Computed values

splitting of the Si–N linkage of Si(OSiH₃)(NH₂)₂-NHSiH₃ (a molecular model of silicon oxynitride) by the F⁻ anion in aqueous media, 3 further explicit waters, etchant at 1 mol/L, associative path by PBE0-D3(BJ)/SMD//B3LYP-D4 (remark: this method missed its lab check; ωB97M-V's Si-N barriers are far below those from measured etch rates) => activation free energy at 25 °C (largest rise from the reactants or any earlier minimum) 78.1 kJ/mol, log10 of the reaction rate per bond in 1/s from the Eyring equation at 25 °C with 1 M etchant -0.9
gaseous Mo(CO)(NO), name: carbonyl(nitrosyl)molybdenum by PBE0-D3(BJ)//ωB97X-D3(BJ) (remark: not checked against measurements; a ground state's spin is unsure) => IE_v 7.39 eV, adiabatic ionization energy 7.15 eV
cubic niobium metal (Nb) in Im3̄m, Ti_{Nb} by r2SCAN meta-GGA (remark: not checked against measurements) => heat of solution of Ti from bulk titanium 0.09 eV
gas-phase ligand exchange between MoO₂I₂ and BH₃ to form MoH(O)₂I and BH₂I by ωB97M-V//ωB97X-D3(BJ) (remark: not checked against measurements) => Δ_rH(298 K) 51.8 kJ/mol, Gibbs free energy change for the reaction at 100 °C and 1 bar 41.8 kJ/mol, Gibbs free energy change for the reaction at 200 °C and 1 bar 38.8 kJ/mol, Gibbs free energy change for the reaction at 300 °C and 1 bar 35.8 kJ/mol, Gibbs free energy change for the reaction at 400 °C and 1 bar 32.7 kJ/mol